{"compound": "ordered MnSe0.5Te0.5", "space_group": "P-4m2, tetragonal", "system": "keeping the Cd2SeTe lattice", "method": "PET-OMat-S (machine-learned potential)", "lowest zone-centre optic mode frequency (negative when imaginary) [cm⁻¹]": 62.95}
{"compound": "InS", "system": "nanosheet, biaxial strain ε∥ = +0.75%", "method": "PET-OMat-S (machine-learned potential)", "remark": "without LO-TO splitting", "highest Γ-point phonon frequency [cm⁻¹]": 271}
{"compound": "Sr2PbSnF8", "space_group": "P4mm, tetragonal", "method": "SevenNet-l3i5+D3(BJ) (machine-learned potential)", "remark": "without LO-TO splitting", "highest Γ-point phonon frequency [cm⁻¹]": 450}
{"compound": "CuInO2", "space_group": "P4mm, tetragonal", "system": "at 16 gigapascals", "method": "GGA-PBEsol", "DOS within ~0.2 eV of EF [states/eV per atom]": 0.253, "Fermi velocity averaged over the Fermi surface [10⁵ m/s]": 6.248}
{"compound": "Y2ZnZrO6", "space_group": "P21/c, monoclinic", "method": "GGA-PBEsol", "remark": "doubtful: it includes the strain energy of another functional's geometry", "ΔEf [eV per atom]": -3.2}
{"compound": "Ag3AuCu2Sn2", "space_group": "Pm, monoclinic", "system": "+1.5% biaxial strain parallel to (010)", "method": "PET-MAD-S 1.6 (machine-learned potential)", "E(ε) − E(0) [meV atom⁻¹]": 1.815, "average in-plane stress (σxx + σyy)/2 (tensile > 0) [GPa]": 1.115}
{"compound": "Ba3HfF10", "space_group": "Pmmm, orthorhombic", "method": "LDA", "theoretical VBM–CBM gap [eV]": 5.1}
{"compound": "alpha-BiI", "space_group": "C2/m", "system": "started as C2/m (form 2)", "method": "PBE+D3(BJ)", "minimum nearest-neighbour distance for Bi [angstrom]": 3.039}
{"compound": "ordered Mg0.2Hg0.8Te", "space_group": "I-4m2, tetragonal", "system": "strained +2.25% in shear between [110] and [001]", "method": "GGA-PBEsol", "theoretical VBM–CBM gap [eV]": 0.0}
{"compound": "AlB3N4", "space_group": "P-4m2, tetragonal", "system": "-1.5% biaxial strain parallel to (110)", "method": "SCAN", "conduction-band effective mass [mₑ]": 0.45}
{"compound": "MoWO5", "space_group": "Amm2, orthorhombic", "method": "SevenNet-l3i5 (machine-learned potential)", "remark": "without LO-TO splitting", "highest Γ-point phonon frequency [cm⁻¹]": 819}
{"compound": "ordered Hg0.25Zn0.75S", "space_group": "P3m1, trigonal", "system": "+1.5% (0001) biaxial strain, out-of-plane dimension fixed", "method": "LDA", "harmonic average of the effective mass of holes over crystal directions [mₑ]": 0.315}
{"compound": "Bi8Te9", "space_group": "R-3m, rhombohedral", "system": "+2.25% (0001) biaxial strain, out-of-plane dimension fixed", "method": "PBE+D4", "theoretical VBM–CBM gap [eV]": 0.0}
{"compound": "ordered ZnS0.25Se0.5Te0.25", "space_group": "Pmm2, orthorhombic", "system": "+1% uniaxial strain parallel to [100]", "method": "GGA-PBEsol", "distance from zinc to the furthest atom in its first coordination sphere [angstrom]": 2.581, "average transverse strain [%]": -0.314}
{"compound": "CoSb6Se2", "space_group": "P-62m, hexagonal", "method": "PET-OMat-S (machine-learned potential)", "remark": "without LO-TO splitting", "highest Γ-point phonon frequency [cm⁻¹]": 157}
{"compound": "27R-SiC", "system": "+0.8% uniaxial strain parallel to [11-20]", "method": "GGA-PBEsol", "theoretical minimum vertical band gap [eV]": 3.073, "expt.": "unstrained SiC (3C, F-43m): smallest direct gap 6.0 eV (298 K)"}
{"compound": "Ni3Au3Sn2", "space_group": "Amm2, orthorhombic", "system": "keeping the Ni3Cu3Sn2 lattice", "method": "vdW-DF-cx", "DOS within ~0.2 eV of EF [states/eV per atom]": 0.496}
{"compound": "Pb2ZrTiO6", "space_group": "I4/m", "method": "GGA-PBEsol", "ΔEf [eV per atom]": -2.5}
{"compound": "ordered Sn0.5Si0.25Ge0.25O2", "space_group": "Pmmm, orthorhombic", "method": "SevenNet-0 (machine-learned potential)", "V/N [A^3/atom]": 11}
{"compound": "ordered GaTe0.5Se0.5", "space_group": "P-6m2, hexagonal", "system": "-2.4% strain along [11-20], no Poisson relaxation", "method": "SevenNet-0+D3(BJ) (machine-learned potential)", "E(ε) − E(0) [meV atom⁻¹]": 3.091, "uniaxial tensile stress (negative in compression) [GPa]": -1.564}
{"compound": "alpha-MnTe", "system": "+2.4% (0001) biaxial strain, out-of-plane dimension fixed", "method": "LDA", "DOS within ~0.2 eV of EF [states/eV per atom]": 0.725, "Fermi velocity averaged over the Fermi surface [10⁵ m/s]": 2.561, "largest single-site spin moment (m_max) [μB]": 2.903, "E(ε) − E(0) [meV atom⁻¹]": 5.747, "average in-plane stress (σxx + σyy)/2 (tensile > 0) [GPa]": 2.346, "expt.": "unstrained MnTe (NiAs type, P63/mmc): ordered moment 5 μB (for Mn)"}
{"compound": "Ag5Ti2F13", "space_group": "C2/m, monoclinic", "system": "+1% biaxial strain parallel to (001)", "method": "GGA-PBEsol", "remark": "doubtful", "harmonic average of the effective mass of holes over crystal directions [mₑ]": 4.463}
{"compound": "FePtNi2", "space_group": "Pmm2, orthorhombic", "method": "SevenNet-l3i5 (machine-learned potential)", "bulk elastic modulus [GPa]": 182}
{"compound": "BaTiO3", "space_group": "Amm2", "method": "GW (G0W0@LDA)", "theoretical minimum vertical band gap [eV]": 4.170, "expt.": "BaTiO3 (tetragonal, P4mm): smallest direct gap 3.05 eV (single crystal, 298 K, from k^2 extrapolation, optical absorption edge)"}
{"compound": "ordered In0.6Ga0.4P0.6As0.4", "space_group": "Imm2, orthorhombic", "system": "+0.5% biaxial strain parallel to (001)", "method": "rev-vdW-DF2", "theoretical VBM–CBM gap [eV]": 0.2}
{"compound": "MoReS4", "space_group": "P-3m1, trigonal", "system": "at 4 gigapascals", "method": "PBE+D3(BJ)", "V/N [A^3/atom]": 16}
{"compound": "ordered W0.5Mo0.5S1.5Se0.5", "space_group": "P3m1, trigonal", "system": "+1% biaxial strain parallel to (0001)", "method": "MACE-MPA-0+D3(BJ) (machine-learned potential)", "E(ε) − E(0) [meV atom⁻¹]": 3.287, "average in-plane stress (σxx + σyy)/2 (tensile > 0) [GPa]": 2.808}
{"compound": "TaW6Mo", "space_group": "R-3m, rhombohedral", "system": "strained +6.75% in shear between [0001] and [1-100]", "method": "rev-vdW-DF2", "DOS within ~0.2 eV of EF [states/eV per atom]": 0.423}
{"compound": "LiTi3Se6", "space_group": "P-3m1, trigonal", "system": "+2.4% biaxial strain parallel to (0001)", "method": "PBE+D3(BJ)", "strain along the (0001) plane normal [%]": -1.199}
{"compound": "ordered Ga0.5Al0.5P", "space_group": "R3m, rhombohedral", "system": "keeping the GaAlAs2 lattice", "method": "MACE-MPA-0 (machine-learned potential)", "lowest zone-centre optic mode frequency (negative when imaginary) [cm⁻¹]": 104.3}
{"compound": "Au3Cu3Sn2", "space_group": "R-3m", "method": "GGA-PBE", "DOS within ~0.2 eV of EF [states/eV per atom]": 0.267}
{"compound": "ordered Cd0.5Hg0.5BeS2", "space_group": "P3m1, trigonal", "method": "GGA-PBE", "lowest zone-centre optic mode frequency (negative when imaginary) [cm⁻¹]": 33.31}